First-principles data

| compound | system | method | remark | lower bound on log10(r$_{uptake}$ on Ru(0001) / r$_{uptake}$ on SiO$_{2}$) at 150 °C | lower bound on log10(r$_{uptake}$ on Ru(0001) / r$_{uptake}$ on SiO$_{2}$) at 250 °C | lower bound on log10(r$_{uptake}$ on Ru(0001) / r$_{uptake}$ on SiO$_{2}$) at 350 °C | upper limit of log10 of the uptake rate on Ru(0001) over that on SiO$_{2}$ at 150 °C | upper limit of log10 of the uptake rate on Ru(0001) over that on SiO$_{2}$ at 250 °C | upper limit of log10 of the uptake rate on Ru(0001) over that on SiO$_{2}$ at 350 °C |
|---|---|---|---|---|---|---|---|---|---|
| clean Ru(0001) vs. amorphous SiO$_{2}$ with 4.1 OH/nm² | initial uptake of RuO4 after the inhibitor acetylacetone (enol) (100 Pa; a full layer wherever it stays), precursor supplied at 10 Pa | transition-state theory on optB88-vdW//r2SCAN+rVV10 (no better than guessing on published processes) | r2SCAN+rVV10 missed its lab check on sticking probabilities; first steps on ideal surfaces, not a film's selectivity; one patch of a glass that a learned potential made; the limits are for a further step that takes 1 s or no time; the slab has a lower form; this approach missed its lab check on selectivity; uptake on Ru(0001) may be too high | 10.1 | 9.0 | 8.2 | 22.2 | 21.1 | 20.3 |